First-principles data

Within ωB97M-V//r²SCAN+rVV10, the ligand transfer F* + Al(C2H5)3 → C2H5* + AlF(C2H5)2, which hands C2H5 to a top Al atom (originally bonded to 6 F) on α-AlF3(01-12) at its sixfold site (1.92 nm² cell) (remark: r2SCAN+rVV10 missed its lab check on barriers; a higher saddle may lie on the way; a lower path may exist) is found to have an activation energy from the adsorbed state of 1.29 eV, a transition state energy with respect to the separated reactants of -0.63 eV and a reverse activation energy from the adsorbed products of 0.87 eV. Within RPBE//r²SCAN+rVV10, the reaction Ga(C2H5)2* → GaC2H5* + H* + C2H4(g) (β-hydride elimination; the group's β H atom goes to a surface Al atom that is three or more bonds from its site) at two bonded surface atoms (Al-H and As-Ga(C2H5)2) on otherwise clean AlAs(110) surface (1.36 nm² simulation cell) (remark: not checked against measurements) is found to have a reaction barrier of 1.28 eV, a reverse activation energy from the adsorbed products of 0.64 eV and a max(E<sub>j</sub> − E<sub>i</sub>) over all states i and later states j of the reaction path, including the desorbed state of 1.28 eV. Within RPBE//r²SCAN+rVV10, the reaction NH* → N* + H* (decomposition of an adsorbed fragment; the group's H moves to a surface Ge atom that is two bonds from its site) bridging the two atoms of one dimer (Si and Si) on otherwise clean pseudomorphic Si<sub>0.5</sub>Ge<sub>0.5</sub>(001)-2×1 on Si (−2.0% in-plane strain) (2.36 nm² simulation cell) (remark: r2SCAN+rVV10 missed its lab check on barriers; one random arrangement of the alloy) is found to have a reaction barrier of 1.90 eV and a backward reaction barrier of 1.58 eV. The reaction NH2* → NH* + H* (decomposition of an adsorbed fragment; the group's H moves to a surface Ge atom that is two bonds from its site, and its N atom bonds to a surface Ge atom that is bonded to its site) at neighbouring atoms of two dimers in one row (Ge-NH2 and Ge-H) on otherwise uncovered germanium (001) surface with 2×1 periodicity (2.56 nm² simulation cell) was studied in RPBE//r²SCAN+rVV10 (remark: r2SCAN+rVV10 missed its lab check on barriers; a spin crossing wasn't calculated; a state with two lone dangling bonds may have a lower, spin-polarized form; may be too high, as neighbouring dimers tilt alike at a saddle), where its reaction barrier equals 2.05 eV.